First-principles data

We ran HSE06 hybrid DFT on Sb_Si–H_i in zinc blende SiGe (chemically ordered alloy, total spin moment of 0 μ_B in the +2 charge state and 1 μ_B in the +1 charge state, with the +1 state in a metastable geometry) (remark: one charge is never the lowest (negative U); the pair isn't bound at some charges; from an extrapolated curve; such barriers missed their lab check, and real ones can be far lower) and found that its classical barrier for electron capture at charge state +2 (configuration-coordinate diagram) is 0.71 eV.
When V_C–V_Si in 4H-SiC (on the hexagonal site of Si and the quasi-cubic site of C, magnetic moment 2 μB at charge 0 and 1 μB at charge -1, metastable configuration at charge -1) is calculated with HISS (remark: the spin is unsure; from an extrapolated curve; such barriers missed their lab check, and real ones can be far lower), the classical barrier for electron capture at charge state 0 (configuration-coordinate diagram) is 0.31 eV.
We ran HISS on Au on Si's site in α-quartz SiO2 (P3221) (net spin 0 μB at charge -1 and 1 μB at charge -2) (remark: a lower electronic state was found; one vibration describes it poorly; such barriers missed their lab check, and real ones can be far lower) and found that its classical barrier for electron capture at charge state -1 (configuration-coordinate diagram) is 0.02 eV, its Marcus barrier height for electron trapping at the defect with charge -1 is 0.00 eV and its Marcus hole-capture barrier, q = -2 is 2.10 eV.
We ran r2SCAN meta-GGA on the point defect Nb_Ga in GaN (total magnetic moment 1 μB for q = +1 and 2 μB for q = 0) (remark: one charge would lose its carrier to a band; such barriers missed their lab check, and real ones can be far lower) and found that its classical barrier for electron capture at charge state +1 (configuration-coordinate diagram) is 0.23 eV.
When the point defect Cr_Ga in β-Ga2O3 (at the Ga site with 6 O neighbors (average distance 2.00 Å), spin moment 1 μB in the +2 charge state and 2 μB in the +1 charge state, with the +2 charge state in a metastable structure) is calculated with HSE06 hybrid DFT (remark: may be a broken-symmetry spin state; the carrier changes its orbital on the way; the host also self-traps holes; such barriers missed their lab check, and real ones can be far lower), the Eb,p (classical, CC diagram, q = +1 before capture) is 0.22 eV.
When the point defect S_N in β-Si3N4 (#176) (at the N site with 3 Si neighbors (average distance 1.74 Å), spin moment 1 μB in the -2 charge state and 0 μB in the -3 charge state, with the -2 charge state in a metastable structure) is calculated with r2SCAN meta-GGA (remark: it has rearranged away from the named sites; one charge is never the lowest (negative U); a lower electronic state was found; such barriers missed their lab check, and real ones can be far lower), the classical barrier for electron capture at charge state -2 (configuration-coordinate diagram) is 0.00 eV, the Marcus barrier height for electron trapping at the defect with charge -2 is 0.01 eV and the Marcus hole-capture barrier, q = -3 is 1.13 eV.
When Ca on Hf's site in monoclinic HfO2 (P21/c) (net spin 0 μB at charge 0 and 1 μB at charge -1, in a metastable form at charge -1) is calculated with HISS (remark: one charge is never the lowest (negative U); the carrier changes its orbital on the way; one vibration describes it poorly; the host also self-traps holes; such barriers missed their lab check, and real ones can be far lower), the Eb,p (classical, CC diagram, q = -1 before capture) is 0.81 eV.
When the point defect V_In in c-In2O3 (indium site having 6 oxygen neighbours, mean distance 2.19 Å, excess of spin-up over spin-down worth 1 μB at charge 0 and 0 μB at charge -1) is calculated with HISS (remark: one charge is never the lowest (negative U); such barriers missed their lab check, and real ones can be far lower), the classical barrier for electron capture at charge state 0 (configuration-coordinate diagram) is 0.08 eV and the Marcus barrier height for electron trapping at the defect with charge 0 is 0.07 eV.
We ran r2SCAN meta-GGA on the point defect V_O in tetragonal HfSiO4 (#141) (total magnetic moment 0 μB for q = 0 and 1 μB for q = -1) (remark: one charge is never the lowest (negative U); the carrier changes its orbital on the way; from an extrapolated curve; such barriers missed their lab check, and real ones can be far lower) and found that its classical barrier for electron capture at charge state 0 (configuration-coordinate diagram) is 0.12 eV and its Marcus barrier height for electron trapping at the defect with charge 0 is 0.14 eV.
We ran DD-r2SCAN on Ga on P's site in zinc-blende InP (F-43m) (net spin 2 μB at charge +2 and 3 μB at charge +1) (remark: one charge is never the lowest (negative U); the same atoms are lower as another defect; the spin is unsure; from an extrapolated curve; such barriers missed their lab check, and real ones can be far lower) and found that its classical barrier for electron capture at charge state +2 (configuration-coordinate diagram) is 0.21 eV.
When N on Al's site in wurtzite AlN (P63mc) (net spin 2 μB at charge -2 and 1 μB at charge -3, in a metastable form at charge -3) is calculated with HSE06 hybrid DFT (remark: such barriers missed their lab check, and real ones can be far lower), the classical barrier for electron capture at charge state -2 (configuration-coordinate diagram) is 0.00 eV, the Marcus barrier height for electron trapping at the defect with charge -2 is 0.00 eV and the Marcus hole-capture barrier, q = -3 is 1.28 eV.
We ran HSE06 hybrid DFT on the point defect Pt_Hf in monoclinic ZrHfO4 (#7) (total magnetic moment 1 μB for q = +1 and 0 μB for q = 0) (remark: the host also self-traps holes; from an extrapolated curve; such barriers missed their lab check, and real ones can be far lower) and found that its Eb,p (classical, CC diagram, q = 0 before capture) is 0.00 eV.
When the point defect Co_i in sapphire (Al2O3) (spin-polarized, total moment 2 μB at charge state +3 and 3 μB at charge state +2, not the lowest-energy structure but a metastable one at charge state +3) is calculated with HSE06 hybrid DFT (remark: a lower electronic state was found; such barriers missed their lab check, and real ones can be far lower), the Eb,p (classical, CC diagram, q = +2 before capture) is 0.02 eV and the Marcus hole-capture barrier, q = +2 is 0.03 eV.
When B_Si–V_Si in Si (total magnetic moment 1 μB for q = 0 and 2 μB for q = -1) is calculated with r2SCAN meta-GGA (remark: the spin is unsure; the carrier changes its orbital on the way; from an extrapolated curve; such barriers missed their lab check, and real ones can be far lower), the classical barrier for electron capture at charge state 0 (configuration-coordinate diagram) is 0.01 eV and the Eb,p (classical, CC diagram, q = -1 before capture) is 0.35 eV.
We ran DD-r2SCAN on Ti on Ge's site in diamond-cubic Ge (Fd-3m) (net spin 0 μB at charge 0 and 1 μB at charge -1) (remark: such barriers missed their lab check, and real ones can be far lower) and found that its classical barrier for electron capture at charge state 0 (configuration-coordinate diagram) is 0.58 eV, its Marcus barrier height for electron trapping at the defect with charge 0 is 0.52 eV, its Eb,p (classical, CC diagram, q = -1 before capture) is 1.27 eV and its Marcus hole-capture barrier, q = -1 is 1.34 eV.
When Sn_Ga–H_i in monoclinic ZnGaInO4 (#10) (no cation disorder, net spin moment 1 μB in charge state +1 and 0 μB in charge state 0, charge state +1 being a metastable configuration) is calculated with HISS (remark: one charge is never the lowest (negative U); the pair isn't bound at some charges; one vibration describes it poorly; such barriers missed their lab check, and real ones can be far lower), the classical barrier for electron capture at charge state +1 (configuration-coordinate diagram) is 0.01 eV, the Marcus barrier height for electron trapping at the defect with charge +1 is 0.05 eV, the Eb,p (classical, CC diagram, q = 0 before capture) is 0.05 eV and the Marcus hole-capture barrier, q = 0 is 0.00 eV.
We ran HISS on the point defect V_La in A-La2O3 (spin-polarized, total moment 1 μB at charge state 0 and 0 μB at charge state -1, not the lowest-energy structure but a metastable one at charge state 0) (remark: the same atoms are lower as another defect; the host also self-traps holes; from an extrapolated curve; such barriers missed their lab check, and real ones can be far lower) and found that its Eb,p (classical, CC diagram, q = -1 before capture) is 0.00 eV.
We ran DD-r2SCAN on the point defect P_O in MgO (total magnetic moment 0 μB for q = +3 and 1 μB for q = +2) (remark: it has rearranged away from the named sites; a lower electronic state was found; one charge is never the lowest (negative U); the carrier changes its orbital on the way; one vibration describes it poorly; from an extrapolated curve; such barriers missed their lab check, and real ones can be far lower) and found that its classical barrier for electron capture at charge state +3 (configuration-coordinate diagram) is 0.83 eV.
We ran HSE06 hybrid DFT on In on As's site in CuAu-I ordered InGaAs2 (P-4m2) (net spin 1 μB at charge +1 and 0 μB at charge 0) (remark: such barriers missed their lab check, and real ones can be far lower) and found that its classical barrier for electron capture at charge state +1 (configuration-coordinate diagram) is 0.04 eV, its Marcus barrier height for electron trapping at the defect with charge +1 is 0.06 eV, its Eb,p (classical, CC diagram, q = 0 before capture) is 0.00 eV and its Marcus hole-capture barrier, q = 0 is 0.00 eV.
When interstitial F in monoclinic ZrO2 (P21/c) (net spin 1 μB at charge 0 and 0 μB at charge -1, in a metastable form at charge -1) is calculated with HISS (remark: such barriers missed their lab check, and real ones can be far lower), the classical barrier for electron capture at charge state 0 (configuration-coordinate diagram) is 0.45 eV and the Marcus barrier height for electron trapping at the defect with charge 0 is 0.57 eV.